Computed values

HSE06 hybrid DFT run on (130)-oriented Bi₃GaS₆ surface (Cmc2₁), top layer S, then BiS, from the bulk band edges finished: electron affinity = 4.0 eV
r2SCAN+rVV10 run on SrAg2SiSe4 (I222), (010) surface, ending in 2 Se over SrAg2Si, from the bulk band edges finished: electron affinity = 4.1 eV
r2SCAN meta-GGA run on (010)-oriented Y₆CrGe₂S₁₄ surface (P1), top layer S, then S and Y, from the bulk band edges finished: electron affinity = 3.8 eV
HSE06 hybrid DFT run on (011̄)-oriented Y₄Zr₃O₁₂ surface (P1̄), top layer O, then O, O, O and O, from the bulk band edges finished: electron affinity = 1.3 eV
HSE06 hybrid DFT run on (011)-oriented CuV₂O₆ surface (P1̄), top layer O, then V, from the bulk band edges finished: electron affinity = 6.4 eV
r2SCAN meta-GGA run on (010)-oriented BaSi₂O₄(OH)₂·2H₂O surface (P2₁/c), top layer H (out of O₂H), then H, OH, O, H, SiOH, 2 O (out of O₂H) and BaO, from the bulk band edges finished: electron affinity = 1.0 eV
r2SCAN meta-GGA run on Ba2LaSbO6 (R-3), (11-20) surface, ending in half a plane of O over O, from the bulk band edges finished: electron affinity = 1.1 eV
r2SCAN+rVV10 run on (101̄1)-oriented YI₃ surface (R3̄), top layer I, then I and Y, from the bulk band edges finished: electron affinity = 4.0 eV